At the r²SCAN level, tetragonal LaNi2Ga2 [P4/nmm] shows a cell volume per atom of 17.3 Å³/atom.

According to r2SCAN+U, Ba2AcMoO6 [P21/c] has a cell volume per atom of 16.6 Å³/atom.